Simulation summary

oxidative attack of H2O2 on the Ge–Si bond of the GeH2F–SiH3 cluster model of SiGe in water, 3 additional explicit water molecules, 1 M etchant, stepwise oxidation by r2SCAN-D4/SMD//B3LYP-D4 (remark: this method missed its lab check; another saddle is lower in this method; ωB97M-V's barriers for Ge and SiGe are far above those from measured etch rates) → ΔG‡(25 °C, largest rise from reactants or any earlier minimum) 76.5 kJ mol⁻¹, log10 of the Eyring rate constant per bond (s⁻¹) at 25 °C and 1 M etchant -0.6
non-crystalline In–Ga–Zn oxide with [In]:[Ga]:[Zn] = 3:2:1, In atom (bonded to 5 O; 2.78 Å from the defect) at interstitial H (charge -1; as H on metal; nearest metals Ga at 1.6 Å, In at 2.3 Å, Zn at 2.7 Å, In at 2.8 Å and In at 3.3 Å) by r2SCAN (remark: such values missed their lab check, which had only other elements; a learned potential made the glass; usually not the lowest form at this charge) → C_Q(¹¹⁵In) 186 MHz, EFG tensor asymmetry 0.32
(101)-oriented α-cristobalite SiO2 with surface concentrations of 2.4 × 10¹⁴ OSi(CH3)3/cm² and 2.4 × 10¹⁴ OH/cm², O atom (in CH2O; bonded to C, and to Si of the surface; accepting an H bond from O) of reacted HCHO (turned into C2H5O (with CH3 from the slab, on Si)), coverage = 0.61/nm2 by r2SCAN ΔSCF on r2SCAN+rVV10 geometries (remark: not checked against measurements; one of several forms of this termination; other products may be lower) → O 1s binding energy shift relative to O bonded to C in gas-phase HCHO -2.27 eV, ΔBE_initial(O 1s) vs. O bonded to C in HCHO(g) -0.41 eV, O 1s core-level shift minus its initial-state part, relative to O bonded to C in gas-phase HCHO -1.86 eV
fluorinated monoclinic HfO2(-111), with 18.3 F per nm², reaction Hf(CO)2* + 4 F* → Hf vacancy + HfF4(CO)2(g) at a top Hf atom (originally bonded to 6 F; already out on the surface, 6.3 Å from its lattice site), in a rebuilt form of the surface, 1.31 nm² cell by RPBE//r2SCAN+rVV10 (remark: not checked against measurements; the surface has many rebuilt forms, and lower ones may exist; the surface is metastable, as it has a lower form) → E_des(etch product) 0.42 eV